{"compound": "tetragonal ordered TiTa2.5Nb0.5", "space_group": "No. 139", "method": "PBEsol+DMFT", "calculated band gap [eV]": 0.00}
{"compound": "rhombohedral NaYSe2", "space_group": "No. 166", "system": "at the lattice parameters of NaInSe2", "method": "HSE06@PBE", "calculated band gap [eV]": 2.47}
{"compound": "Pb4SnS4Se", "space_group": "R-3m", "method": "BLYP+SOC", "remark": "doubtful: so small a gap may close between the k-points", "calculated band gap [eV]": 0.09}
{"compound": "tetragonal Cs2PoI6", "space_group": "No. 87", "system": "ε_biax = +3% in the (001) plane", "method": "HSEsol", "calculated band gap [eV]": 2.22}
{"compound": "monoclinic BaHBrCl", "space_group": "No. 6", "method": "LDA", "calculated band gap [eV]": 4.76}
{"compound": "PdPtH6", "space_group": "R-3", "system": "+1.6% biaxial strain in the (10-10) plane", "method": "HSE06", "calculated band gap [eV]": 0.00}
{"compound": "TiZr2V", "space_group": "F-43m", "system": "on the lattice of TiNb2V", "method": "PBEsol", "calculated band gap [eV]": 0.00}
{"compound": "cubic ordered Sr0.5Ca0.5In2O4", "space_group": "No. 216", "method": "r2SCAN+D3(BJ)-ATM", "calculated band gap [eV]": 2.54}
{"compound": "rhombohedral Sb2S2Te", "space_group": "No. 166", "method": "optB86b-vdW", "calculated band gap [eV]": 0.72}
{"compound": "tetragonal BaRu2BGe2", "space_group": "No. 123", "method": "vdW-DF-C09", "calculated band gap [eV]": 0.00}
{"compound": "monoclinic V4Ni", "space_group": "No. 12", "system": "(001) plane strained biaxially by +3%, remaining dimensions unchanged", "method": "HSE06", "calculated band gap [eV]": 0.00}
{"compound": "orthorhombic MgScCu2Ag2", "space_group": "No. 44", "method": "N12-SX", "calculated band gap [eV]": 0.00}
{"compound": "monoclinic SrTiP2O8", "space_group": "No. 12", "measured": "SrTiP2O8 (phase not stated): optical gap 3.6 eV (UV absorption edge, UV-Vis absorption)", "method": "r2SCAN", "calculated band gap [eV]": 3.04}
{"compound": "tetragonal Fe4Cu5", "space_group": "No. 139", "method": "rVV10", "calculated band gap [eV]": 0.00}
{"compound": "phi-AgIn2", "space_group": "I4/mcm", "system": "-2% biaxial strain in the (001) plane", "measured": "unstrained AgIn2 (C16, I4/mcm): band gap 0 eV (a metal, no gap)", "method": "HSE06", "calculated band gap [eV]": 0.00}
{"compound": "orthorhombic ordered Ge0.25Si0.75", "space_group": "No. 51", "system": "under uniaxial strain of +2% in the [100] direction", "method": "r2SCAN", "calculated band gap [eV]": 0.49}
{"compound": "tetragonal GaAl2As2Sb", "space_group": "No. 119", "system": "ε = +2.25% along [100], all other strain components zero", "method": "HSE06", "calculated band gap [eV]": 1.47}
{"compound": "tetragonal Zr4CoPd", "space_group": "No. 123", "system": "at the lattice parameters of Ti4CoPd", "method": "PBEsol", "calculated band gap [eV]": 0.00}
{"compound": "rhombohedral ZrW2N3", "space_group": "No. 155", "system": "at the lattice parameters of TiW2N3", "method": "optB88-vdW", "calculated band gap [eV]": 0.00}
{"compound": "orthorhombic Hf2ZrPd3Zn6", "space_group": "No. 44", "method": "HSE06", "calculated band gap [eV]": 0.00}
{"compound": "rhombohedral CaBi2HfO6", "space_group": "No. 146", "system": "ε_biax = -3.6% in the (0001) plane", "method": "MN15", "calculated band gap [eV]": 5.86}
{"compound": "rhombohedral Pb3Sn2SeTe4", "space_group": "No. 160", "method": "PBEsol", "calculated band gap [eV]": 0.17}
{"compound": "trigonal ordered W0.75Mo0.25S0.5Se1.5", "space_group": "No. 156", "system": "ε_biax = -0.75% in the (0001) plane", "method": "rVV10", "calculated band gap [eV]": 0.66}
{"compound": "rhombohedral Ba2SrW2O9", "space_group": "No. 166", "system": "sheared by +3.38% between the [1-100] and [0001] axes", "method": "r2SCAN", "calculated band gap [eV]": 3.13}
{"compound": "rutile GeO2", "space_group": "P42/mnm", "system": "+1.6% uniaxial strain along [001]", "measured": "unstrained GeO2 (rutile, P42/mnm): band gap 4.6 eV", "method": "r2SCAN", "calculated band gap [eV]": 2.22}
{"compound": "α-cristobalite SiO2", "system": "under uniaxial strain of +1% in the [001] direction", "measured": "unstrained SiO2 (phase not stated): band gap 9.0 eV (300 K)", "method": "HSE06", "calculated band gap [eV]": 7.38}
{"compound": "monoclinic Sr2CAs2ClBr", "space_group": "No. 8", "system": "under uniaxial strain of -1.5% in the [010] direction", "method": "HSE06", "calculated band gap [eV]": 1.83}
{"compound": "SC16 GaAs", "system": "ε_biax = +1.5% in the (111) plane", "measured": "unstrained GaAs (F-43m): band gap 1.42 eV (300 K, bulk)", "method": "HISS", "calculated band gap [eV]": 0.20}
{"compound": "cubic Ti3TaC", "space_group": "No. 221", "method": "TM", "calculated band gap [eV]": 0.00}
{"compound": "K2AlH5", "space_group": "P4/mmm", "method": "GW (G0W0 from r2SCAN)", "calculated band gap [eV]": 4.82}
{"compound": "tetragonal Ti2VRh", "space_group": "No. 123", "method": "HSE06", "calculated band gap [eV]": 0.00}
{"compound": "bcc V", "system": "under uniaxial strain of -0.75% in the [111] direction", "measured": "unstrained V (Im-3m): band gap 0 eV (a metal, no gap)", "method": "r2SCAN+rVV10", "calculated band gap [eV]": 0.00}